Computed values

- junction between ZnCdSe (Zn content 18.75%) and Hg0.1875Zn0.0625Cd0.3125Mg0.4375S0.75Se0.25 on a (001) InP substrate: HSE06 + spin-orbit coupling CBM of Hg0.1875Zn0.0625Cd0.3125Mg0.4375S0.75Se0.25 relative to Zn0.1875Cd0.8125Se 0.265 eV, VBM of Zn0.1875Cd0.8125Se relative to Hg0.1875Zn0.0625Cd0.3125Mg0.4375S0.75Se0.25 0.569 eV, calculated bandgap of Zn0.1875Cd0.8125Se 1.46 eV, calculated bandgap of Hg0.1875Zn0.0625Cd0.3125Mg0.4375S0.75Se0.25 2.29 eV
- In0.375Al0.1875Ga0.4375As/In0.6875Ga0.3125As0.5P0.5 on InP(001): HSE06 + spin-orbit coupling CBM of In0.6875Ga0.3125As0.5P0.5 relative to In0.375Al0.1875Ga0.4375As -0.102 eV, VBM of In0.375Al0.1875Ga0.4375As relative to In0.6875Ga0.3125As0.5P0.5 0.122 eV, calculated bandgap of In0.375Al0.1875Ga0.4375As 0.926 eV, calculated bandgap of In0.6875Ga0.3125As0.5P0.5 0.945 eV
- junction between InGaAs (In content 12.5%) and InAlP (In content 62.5%) on a (001) InP substrate: HSE06 + spin-orbit coupling CBM of In0.625Al0.375P relative to In0.125Ga0.875As 0.691 eV, VBM of In0.125Ga0.875As relative to In0.625Al0.375P 0.630 eV, calculated bandgap of In0.125Ga0.875As 0.616 eV, calculated bandgap of In0.625Al0.375P 1.94 eV
- GaAs0.5625Sb0.4375/GaAs0.1875Sb0.8125 on InP(001): HSE06 + spin-orbit coupling CBM of GaAs0.1875Sb0.8125 relative to GaAs0.5625Sb0.4375 0.253 eV, VBM of GaAs0.5625Sb0.4375 relative to GaAs0.1875Sb0.8125 -0.314 eV, calculated bandgap of GaAs0.5625Sb0.4375 0.690 eV, calculated bandgap of GaAs0.1875Sb0.8125 0.630 eV
- junction between Al0.3125Ga0.6875As0.0625P0.9375 and InAlP (In content 12.5%) on a (110) GaP substrate: HSE06 + spin-orbit coupling CBM of In0.125Al0.875P relative to Al0.3125Ga0.6875As0.0625P0.9375 -0.401 eV, VBM of Al0.3125Ga0.6875As0.0625P0.9375 relative to In0.125Al0.875P 0.272 eV, calculated bandgap of Al0.3125Ga0.6875As0.0625P0.9375 2.14 eV, calculated bandgap of In0.125Al0.875P 2.01 eV
- junction between AlGaAs (Al content 12.5%) and In0.25Ga0.75As0.9375P0.0625 on a (001) GaAs substrate: HSE06 + spin-orbit coupling CBM of In0.25Ga0.75As0.9375P0.0625 relative to Al0.125Ga0.875As -0.279 eV, VBM of Al0.125Ga0.875As relative to In0.25Ga0.75As0.9375P0.0625 -0.142 eV, calculated bandgap of Al0.125Ga0.875As 1.44 eV, calculated bandgap of In0.25Ga0.75As0.9375P0.0625 1.02 eV
- GaAs/In0.375Al0.3125Ga0.3125As0.625P0.375 on GaAs(001): HSE06 + spin-orbit coupling CBM of In0.375Al0.3125Ga0.3125As0.625P0.375 relative to GaAs 0.160 eV, VBM of GaAs relative to In0.375Al0.3125Ga0.3125As0.625P0.375 0.243 eV, calculated bandgap of GaAs 1.30 eV, calculated bandgap of In0.375Al0.3125Ga0.3125As0.625P0.375 1.71 eV
- junction between MgSeTe (Te content 56.25%) and InPSb (Sb content 43.75%) on a (110) InAs substrate: HSE06 + spin-orbit coupling (remark: this method failed a lab check: barrier for electrons) CBM of InP0.5625Sb0.4375 relative to MgSe0.4375Te0.5625 -1.04 eV
- junction between AlGaN (Al content 18.75%) and InGaN (In content 18.75%) on a (0001) Al0.1875Ga0.8125N substrate: HSE06 + spin-orbit coupling CBM of In0.1875Ga0.8125N relative to Al0.1875Ga0.8125N -0.767 eV, calculated bandgap of Al0.1875Ga0.8125N 3.60 eV
- junction between InGaAs (In content 68.75%) and In0.375Al0.625As0.9375Sb0.0625 on a (001) In0.5Al0.5As substrate: HSE06 + spin-orbit coupling CBM of In0.375Al0.625As0.9375Sb0.0625 relative to In0.6875Ga0.3125As 0.753 eV, VBM of In0.6875Ga0.3125As relative to In0.375Al0.625As0.9375Sb0.0625 0.268 eV, calculated bandgap of In0.6875Ga0.3125As 0.479 eV, calculated bandgap of In0.375Al0.625As0.9375Sb0.0625 1.50 eV
- junction between LaScO3 and SrZrO3 on a (001) BiScO3 substrate: a dielectric-dependent hybrid + spin-orbit coupling (remark: this method failed a lab check: barrier for electrons) CBM of SrZrO3 relative to LaScO3 -0.873 eV
- junction between In0.4375Ga0.5625As0.9375Sb0.0625 and In0.4375Al0.375Ga0.1875As on a (001) In0.9375Al0.0625P substrate: HSE06 + spin-orbit coupling CBM of In0.4375Al0.375Ga0.1875As relative to In0.4375Ga0.5625As0.9375Sb0.0625 0.374 eV, VBM of In0.4375Ga0.5625As0.9375Sb0.0625 relative to In0.4375Al0.375Ga0.1875As 0.301 eV, calculated bandgap of In0.4375Ga0.5625As0.9375Sb0.0625 0.572 eV, calculated bandgap of In0.4375Al0.375Ga0.1875As 1.25 eV
- junction between In0.5Ga0.5As0.125Sb0.875 and InAlSb (In content 75%) on a (001) In0.5625Al0.4375Sb substrate: HSE06 + spin-orbit coupling (remark: a layer has next to no gap) CBM of In0.75Al0.25Sb relative to In0.5Ga0.5As0.125Sb0.875 0.474 eV, VBM of In0.5Ga0.5As0.125Sb0.875 relative to In0.75Al0.25Sb 0.0858 eV, calculated bandgap of In0.5Ga0.5As0.125Sb0.875 -0.00297 eV, calculated bandgap of In0.75Al0.25Sb 0.556 eV
- junction between GaAs and In0.125Al0.1875Ga0.6875As on a (001) GaAs substrate: HSE06 + spin-orbit coupling CBM of In0.125Al0.1875Ga0.6875As relative to GaAs 0.0319 eV, VBM of GaAs relative to In0.125Al0.1875Ga0.6875As 0.0474 eV, calculated bandgap of GaAs 1.30 eV, calculated bandgap of In0.125Al0.1875Ga0.6875As 1.38 eV
- junction between AlAsSb (Sb content 75%) and AlSb on a (001) AlSb substrate: HSE06 + spin-orbit coupling CBM of AlSb relative to AlAs0.25Sb0.75 0.273 eV, VBM of AlAs0.25Sb0.75 relative to AlSb -0.0304 eV, calculated bandgap of AlAs0.25Sb0.75 1.30 eV, calculated bandgap of AlSb 1.54 eV
- junction between β-(In0.25Ga0.75)2O3 and β-Ga2O3 on a (−201) β-In0.25Ga1.75O3 substrate: a dielectric-dependent hybrid + spin-orbit coupling CBM of β-Ga2O3 relative to β-(In0.25Ga0.75)2O3 0.0403 eV, calculated bandgap of β-(In0.25Ga0.75)2O3 4.54 eV, calculated bandgap of β-Ga2O3 4.80 eV